First-principles data

r²SCAN+rVV10 gives the orthorhombic lanthanum scandate (100)/rutile-type iridium oxide (100) interface (remark: an idealized interface; this method failed its lab check) an inverse interfacial capacitance density in the optical limit of 0.9 m²/F and an EOT adder in the frozen-ion approximation of 0.3 Å.
r²SCAN+rVV10 predicts that the cubic calcium telluride (100)/polar orthorhombic zirconia(100) interface has a work of separation of 0.63 J/m2, a minimum atom–atom distance between film and substrate of 2.33 Å and a potential step due to the interface dipole of -0.43 eV.
r2SCAN predicts that In in place of Si at the interface of NiSi2(110) on Si(110) (1.59×10¹⁴ per cm²) (remark: an idealized interface; this method failed its lab check) has a ΦBn of 0.38 eV and a Schottky barrier height to p-type material, φBp of 0.40 eV.
r²SCAN with HSE06 band edges gives a MoPt2Si3 contact to silicon(111) (remark: this method failed its lab check) an n-SBH of 0.71 eV and a p-SBH of 0.41 eV.